First-principles data

* VBiO5 (C2/c, monoclinic), +0.75% biaxial strain in the (001) plane: GGA-PBEsol min. optical phonon freq. at Γ (imag. as negative) 33.06 cm^-1
* CoPt (Pmma, orthorhombic): r²SCAN min. optical phonon freq. at Γ (imag. as negative) 70.44 cm^-1